Calculated properties

With SCAN+rVV10, we obtain for Ba2HfZrF12 (C222) (remark: doubtful) a me* of 8.64 m0.

Calculations on Sb4SiSe7S (R3m) with r²SCAN (remark: doubtful) yield a me* of 0.24 m0.

Calculations on triclinic GaAlMgS2Se2 (P1) with GGA-PBEsol yield a me* of 0.24 m0.

With DFT-LDA, we obtain for a sheet of Cu2TeBr6 (R-3) (2 layers) a me* of 0.37 m0.

With GLLB-SC, we obtain for Sr2SbBr (I41/amd) (remark: doubtful) a me* of 0.44 m0.

Calculations on an ultrathin sheet of trigonal Mn2CdBr6 (P-31m) (thickness of 2 layers) with rVV10 yield a me* of 1.60 m0.

Calculations on tolovkite (IrSbS) (P213) with GGA-PBEsol yield a me* of 0.64 m0.

Calculations on Zn3Cd3B2P2O14 (P1) with GGA-PBEsol yield a me* of 0.42 m0.

Calculations on Mg2Cd3Se2Te3 (Cm) with BEEF-vdW yield a me* of 0.12 m0.

Calculations on orthorhombic SrKBr3 (Cmcm) with vdW-DF-C09 yield a me* of 0.35 m0.

Calculations on Ba2Ta2O7 (C2/m) with GGA-PBEsol yield a me* of 0.53 m0.

With r²SCAN, we obtain for rhombohedral SnCdPb2Se4 (R3m) (remark: doubtful) a me* of 0.16 m0.